compound & space group & theory & result \\
\hline
GdBiCu₂O₂S₂ & P4mm & r2SCAN with spin–orbit coupling & magnetocrystalline anisotropy constant -0.046 MJ/m³; magnetic anisotropy energy (MAE) -0.036 meV per magnetic atom \\
Li2RuBr6 & P-31m & r2SCAN with spin–orbit coupling & magnetocrystalline anisotropy constant 0.38 MJ/m³; magnetic anisotropy energy (MAE) 0.53 meV per magnetic atom \\
Fe₃Ni₁₂Ga & P4/mmm & r2SCAN with spin–orbit coupling & magnetocrystalline anisotropy constant -0.12 MJ/m³; magnetic anisotropy energy (MAE) -0.0090 meV per magnetic atom \\
Ca₃Mn₂Si₄O₁₄ & C2/c & r2SCAN with spin–orbit coupling & magnetocrystalline anisotropy constant 0.052 MJ/m³; magnetic anisotropy energy (MAE) 0.044 meV per magnetic atom \\
Fe₅Ga₃Si₂ & Cmcm & r2SCAN with spin–orbit coupling & magnetocrystalline anisotropy constant 0.16 MJ/m³; magnetic anisotropy energy (MAE) 0.026 meV per magnetic atom \\
NbMn4Ni15 & P4/mmm & r2SCAN with spin–orbit coupling & magnetocrystalline anisotropy constant -0.059 MJ/m³; magnetic anisotropy energy (MAE) -0.0060 meV per magnetic atom \\
HfNb₂Fe₉ & R3̄m & r2SCAN with spin–orbit coupling & magnetocrystalline anisotropy constant 0.72 MJ/m³; magnetic anisotropy energy (MAE) 0.081 meV per magnetic atom; anisotropy field 1.4 T; κ (magnetic hardness) 0.71; upper bound on (BH)_max 353 kJ/m³ \\
Ra2GdOsO6 & Fm-3m & r2SCAN with spin–orbit coupling & magnetocrystalline anisotropy constant 1.23 MJ/m³; magnetic anisotropy energy (MAE) 0.59 meV per magnetic atom \\
VNi2Pd6 & C2/m & r2SCAN with spin–orbit coupling & magnetocrystalline anisotropy constant 0.032 MJ/m³; magnetic anisotropy energy (MAE) 0.0084 meV per magnetic atom \\
VAu6Zn & P4/mmm & r2SCAN with spin–orbit coupling & magnetocrystalline anisotropy constant 0.23 MJ/m³; magnetic anisotropy energy (MAE) 0.19 meV per magnetic atom \\
ZrTi4In & Cmmm & r2SCAN with spin–orbit coupling & magnetocrystalline anisotropy constant 0.010 MJ/m³; magnetic anisotropy energy (MAE) 0.0018 meV per magnetic atom \\
Fe3Co4 & Cm & r2SCAN with spin–orbit coupling & magnetocrystalline anisotropy constant 0.083 MJ/m³; magnetic anisotropy energy (MAE) 0.0058 meV per magnetic atom \\